Calculated properties

BEEF-vdW on rescaled rev-vdW-DF2 geometries gives atomic nitrogen incorporated interstitially just below the (100)-oriented Mo surface (1.3 N atoms/nm², most stable site 2.15 to 4.3 Å deep) (remark: the same calculation in rev-vdW-DF2 missed its lab check on pure metals; reference state: run without spin, though it may be magnetic) a relative energy (on-surface nitrogen taken as zero) of 2.61 eV.